Calculated properties

a fit to the RPA's screening (on r²SCAN's bands) gives NaSi in No. 15 a range-separation parameter of the model dielectric function of 1.06 Å⁻¹.